Simulation summary

## gaseous LaCl2I⁺, doublet, cation of: dichloroiodolanthanum
ωB97X-D3(BJ) results
zero-point vibrational energy: 0.069 eV

## gaseous TiI3⁺, singlet, cation of: titanium triiodide
ωB97X-D3(BJ) results
zero-point vibrational energy: 0.079 eV

## gaseous Ir(thd)(CO)2⁻, doublet, anion of: dicarbonyl(2,2,6,6-tetramethyl-3,5-heptanedionato)iridium
ωB97X-D3(BJ) results
zero-point vibrational energy: 8.125 eV

## gaseous Sb(vinyl)⁻, doublet, anion of: vinylantimony
ωB97X-D3(BJ) results
zero-point vibrational energy: 1.096 eV
lowest harmonic vibrational frequency: 251 cm⁻¹
largest harmonic wavenumber: 3172 cm⁻¹